Simulation summary

hexagonal Ag2CuSn (P-6m2), P = 8 GPa; LDA; DOS within ~0.2 eV of E_F: 0.292 states/eV per atom
MnHgSSe (P3m1); PBEsol (remark: doubtful); DOS within ~0.2 eV of E_F: 0.079 states/eV per atom; spin polarization ratio near the Fermi energy: 17.47 %
tetragonal ZrTa2 (I4/mmm); rSCAN; DOS within ~0.2 eV of E_F: 1.190 states/eV per atom
orthorhombic Hf3TiN2 (Amm2), uniaxial [001] strain of -1.2%; PBE; DOS within ~0.2 eV of E_F: 0.438 states/eV per atom; energy relative to the unstrained structure: 2.059 meV/atom; σ_uniaxial (tensile > 0): -3.779 GPa